First-principles data

According to DFT (PBEsol), a slab cut parallel to the (100) plane of titanium dioxide (approx. thickness 12 Å, Se instead of the outermost O) has a mean nearest-neighbor separation of 1.880 Å, a separation of the outermost nuclei along the surface normal of 13.22 Å and a substituent–host nearest-neighbor distance in the film of 2.405 Å.
At the DFT (PBE) level, a slab cut parallel to the (112̄0) plane of Pd-Au compound PdAu (slab thickness ca. 7 Å, Miller indices {110} in the underlying cubic lattice, Pt substitution at the outermost Pd positions) shows a mean nearest-neighbor separation of 2.751 Å, a separation of the outermost nuclei along the surface normal of 5.818 Å and a substituent–host nearest-neighbor distance in the film of 2.674 Å.
At the DFT (PBEsol) level, the (112̄0) surface plane of trigonal YScInN₃ (yttrium scandium indium nitride) (P3m1) (8.3 Å thick film) shows a mean nearest-neighbor separation of 2.178 Å, a height difference between the highest and lowest nuclei in the film of 6.790 Å and a shortest interatomic distance of 2.043 Å.
At the DFT (PBEsol) level, the (110) surface plane of orthorhombic MnCoB₄ (manganese cobalt boride) (Pmm2) (9.4 Å thick film) (remark: doubtful) shows a mean nearest-neighbor separation of 1.827 Å, a height difference between the highest and lowest nuclei in the film of 7.735 Å and a shortest interatomic distance of 1.681 Å.
At the DFT (PBEsol) level, the (101̄0) surface plane of trigonal Ga₃AlIn₂N₆ (gallium aluminum indium nitride) (P31m) (14.8 Å thick film) shows a mean nearest-neighbor separation of 1.936 Å, a height difference between the highest and lowest nuclei in the film of 13.09 Å and a shortest interatomic distance of 1.845 Å.
At the DFT (PBEsol) level, a slab cut parallel to the (001) plane of Al-Cu compound Al₂Cu (slab thickness ca. 13 Å, Miller indices {111} in the underlying cubic lattice, Ni substitution at the outermost Cu positions) shows a mean nearest-neighbor separation of 2.528 Å, a separation of the outermost nuclei along the surface normal of 11.11 Å and a substituent–host nearest-neighbor distance in the film of 2.441 Å.
At the DFT (PBEsol) level, the (0001) surface of W4Mo (R-3m) (9.1 Å film) shows a mean nearest-neighbor separation of 2.573 Å, a height difference between the highest and lowest nuclei in the film of 7.661 Å and a shortest interatomic distance of 2.481 Å.
According to DFT (PBE), the (100) surface plane of triclinic HfWO₄ (hafnium tungsten oxide) (P1̄) (10.0 Å thick film) has a mean nearest-neighbor separation of 2.015 Å, a height difference between the highest and lowest nuclei in the film of 9.273 Å and a shortest interatomic distance of 1.866 Å.
According to DFT (PBEsol), the (100) surface of WTiO4 (Pmma) (5.9 Å film) has a mean nearest-neighbor separation of 1.860 Å, a height difference between the highest and lowest nuclei in the film of 5.170 Å and a shortest interatomic distance of 1.753 Å.
According to DFT (PBEsol), a slab cut parallel to the (100) plane of W-Mo compound W₂Mo₃ (slab thickness ca. 13 Å, Miller indices {211} in the underlying cubic lattice, Co substitution at the outermost Mo positions) has a mean nearest-neighbor separation of 2.514 Å, a separation of the outermost nuclei along the surface normal of 10.55 Å and a substituent–host nearest-neighbor distance in the film of 2.321 Å.
According to DFT (PBE), hexagonal niobium phosphide (112̄0) (P6̄m2) (10.0 Å thick film) has a mean nearest-neighbor separation of 2.503 Å, a height difference between the highest and lowest nuclei in the film of 8.313 Å and a shortest interatomic distance of 2.452 Å.
At the DFT (PBE) level, the (010) surface plane of orthorhombic TaWO₄ (tantalum tungsten oxide) (Cmmm) (7.1 Å thick film) shows a mean nearest-neighbor separation of 1.972 Å, a height difference between the highest and lowest nuclei in the film of 7.009 Å and a shortest interatomic distance of 1.883 Å.
At the r2SCAN+D3(BJ) level, a two-dimensional (2D) nanosheet of rhombohedral BiSbTe₃ (R3m) (1 layer thick) shows a mean nearest-neighbor separation of 3.054 Å, a separation of the outermost nuclei along the surface normal of 7.471 Å and an a of 4.316 Å.
According to DFT (PBE), the (0001) surface of D024 TiPd3 (P63/mmc) (6.8 Å film) has a mean nearest-neighbor separation of 2.674 Å, a height difference between the highest and lowest nuclei in the film of 4.514 Å and a shortest interatomic distance of 2.610 Å.
At the DFT (PBE) level, chalcopyrite zinc germanium arsenide (110) (8.1 Å thick film) shows a mean nearest-neighbor separation of 2.440 Å, a height difference between the highest and lowest nuclei in the film of 6.841 Å and a shortest interatomic distance of 2.373 Å.
According to DFT (PBEsol), the (110) surface of MgO (Fm-3m) (4.5 Å film) has a mean nearest-neighbor separation of 2.058 Å, a height difference between the highest and lowest nuclei in the film of 2.900 Å and a shortest interatomic distance of 2.037 Å.
At the DFT (PBE) level, cubic Ag-Co compound AgCo₃ (111) (Pm3̄m) (6.4 Å thick film) shows a mean nearest-neighbor separation of 2.469 Å, a height difference between the highest and lowest nuclei in the film of 4.678 Å and a shortest interatomic distance of 2.392 Å.
At the DFT (PBEsol) level, the (101̄0) surface plane of trigonal HfWN₂ (hafnium tungsten nitride) (P3̄m1) (10.1 Å thick film) shows a mean nearest-neighbor separation of 2.102 Å, a height difference between the highest and lowest nuclei in the film of 8.427 Å and a shortest interatomic distance of 2.051 Å.
At the DFT (PBE) level, the (100) surface plane of monoclinic TaWSi₄ (tantalum tungsten silicide) (C2/m) (16.0 Å thick film) shows a mean nearest-neighbor separation of 2.609 Å, a height difference between the highest and lowest nuclei in the film of 14.50 Å and a shortest interatomic distance of 2.555 Å.
According to DFT (PBE), orthorhombic Fe-Co-Ni compound Fe₂CoNi (100) (Imm2) (4.9 Å thick film) has a mean nearest-neighbor separation of 2.415 Å, a height difference between the highest and lowest nuclei in the film of 3.602 Å and a shortest interatomic distance of 2.373 Å.
At the DFT (PBE) level, tetragonal Zn-In compound ZnIn₂ (101) (I4/mcm) (6.6 Å thick film) shows a mean nearest-neighbor separation of 2.873 Å, a height difference between the highest and lowest nuclei in the film of 5.297 Å and a shortest interatomic distance of 2.701 Å.
At the rev-vdW-DF2 level, a two-dimensional (2D) nanosheet of 2H-molybdenum ditelluride (P6₃/mmc) (1 layer thick) shows a mean nearest-neighbor separation of 2.731 Å, a separation of the outermost nuclei along the surface normal of 3.623 Å and an a of 3.539 Å.
At the r2SCAN meta-GGA level, the (001) surface of NaReO4 (I41/a) (11.5 Å film) shows a mean nearest-neighbor separation of 1.865 Å, a height difference between the highest and lowest nuclei in the film of 10.76 Å and a shortest interatomic distance of 1.731 Å.
According to DFT (PBEsol), monoclinic Ga₃AlP₂As₂ (010) (Cm) (9.8 Å thick film) has a mean nearest-neighbor separation of 2.367 Å, a height difference between the highest and lowest nuclei in the film of 8.507 Å and a shortest interatomic distance of 2.320 Å.
According to DFT-LDA, the (112̄0) surface plane of rhombohedral GaAlSb₂ (gallium aluminum antimonide) (R3m) (4.3 Å thick film) has a mean nearest-neighbor separation of 2.592 Å, a height difference between the highest and lowest nuclei in the film of 2.769 Å and a shortest interatomic distance of 2.577 Å.
According to DFT (PBEsol), rhombohedral Ni-Fe compound NiFe (101̄0) (R3̄m) (5.0 Å thick film) has a mean nearest-neighbor separation of 2.415 Å, a height difference between the highest and lowest nuclei in the film of 4.157 Å and a shortest interatomic distance of 2.391 Å.
At the DFT (PBE) level, MnP-type palladium monogermanide (001) (Pnma) (9.5 Å thick film) shows a mean nearest-neighbor separation of 2.519 Å, a height difference between the highest and lowest nuclei in the film of 8.484 Å and a shortest interatomic distance of 2.491 Å.
According to DFT (PBE), trigonal Pb₃SeTe₂ (112̄0) (P3̄m1) (6.8 Å thick film) has a mean nearest-neighbor separation of 3.096 Å, a height difference between the highest and lowest nuclei in the film of 4.587 Å and a shortest interatomic distance of 2.975 Å.
At the rev-vdW-DF2 level, a two-dimensional (2D) nanosheet of rhombohedral tin(II) telluride (R3̄m) (1 layer thick) shows a mean nearest-neighbor separation of 2.951 Å, a separation of the outermost nuclei along the surface normal of 5.430 Å and an a of 4.298 Å.
At the DFT (PBE) level, the (110) surface of HfTiGe2Si2 (F222) (8.7 Å film) shows a mean nearest-neighbor separation of 2.588 Å, a height difference between the highest and lowest nuclei in the film of 7.718 Å and a shortest interatomic distance of 2.533 Å.
According to PBE+D3(BJ), a sheet of Sb4Se3Te3 (Pmn21) (1 layer) has a mean nearest-neighbor separation of 2.776 Å, a separation of the outermost nuclei along the surface normal of 11.83 Å, an a of 4.107 Å and a unit-cell parameter b of 11.46 Å.
According to DFT (PBE), the (11-20) surface of InAlPSb (P3m1) (4.3 Å film) has a mean nearest-neighbor separation of 2.462 Å, a height difference between the highest and lowest nuclei in the film of 3.273 Å and a shortest interatomic distance of 2.321 Å.